| formula | symmetry | system | functional | result |
|---|---|---|---|---|
| orthorhombic Hg2GeTe3 | Cmc21 | - | vdW-DF-cx | volume per atom 32 Å³ per atom |
| orthorhombic ScCa2LiC4 | Immm | - | DFT (r2SCAN) | volume per atom 14 Å³ per atom |
| triclinic Mn2F5 | P-1 | - | r²SCAN+U | formation energy per atom -2.9 eV/atom |
| Nb2CN | I41/amd | - | DFT (r2SCAN) | volume per atom 11 Å³ per atom |
| tetragonal Zr3Te | I-4 | wavelength: 633, thickness: 10 | r²SCAN, from the optical spectrum | plasma frequency of the conduction electrons 1.39 eV |
| monoclinic Al7LiSi2N10 | P21 | - | DFT (r2SCAN) | formation energy per atom -1.5 eV/atom |
| cubic CaCs2GeCl6 | Fm-3m | - | r²SCAN+rVV10 | volume per atom 30 Å³ per atom |
| K3NbO2Br4 | Amm2 | - | r²SCAN+rVV10 | theoretical density 3.63 g/cm³; energy above the lowest-energy combination of other phases 53 meV atom⁻¹; cohesive energy 4.20 eV/atom |